Crystal, Symmetry, Functional, Result
Sc4Mg3Au, No. 123, DFT-r2SCAN, scandium 3d occupation number per atom 2.0; centre of gravity of the occupied Sc 3d states with respect to the Fermi energy -1.16 eV; gold 5d occupation number per atom 9.6; centre of gravity of the occupied Au 5d states with respect to the Fermi energy -5.22 eV
Nb4Ni4Si7, No. 139, DFT-r2SCAN, niobium 4d occupation number per atom 4.5; centre of gravity of the occupied Nb 4d states with respect to the Fermi energy -2.89 eV; nickel 3d occupation number per atom 8.9; centre of gravity of the occupied Ni 3d states with respect to the Fermi energy -3.15 eV; silicon 3p occupation number per atom 2.9; centre of gravity of the occupied Si 3p states with respect to the Fermi energy -4.72 eV
BaFe2Nb2(PO4)6, No. 14, r2SCAN+U, phosphorus 3p occupation number per atom 1.0; P 3p-band center vs. VBM (occupied states) -5.29 eV; oxygen 2p occupation number per atom 5.0; O 2p-band center vs. VBM (occupied states) -3.08 eV
SrPd3Ag2, P6/mmm, DFT-r2SCAN, palladium 4d occupation number per atom 9.5; centre of gravity of the occupied Pd 4d states with respect to the Fermi energy -2.19 eV; silver 4d occupation number per atom 9.9; centre of gravity of the occupied Ag 4d states with respect to the Fermi energy -4.70 eV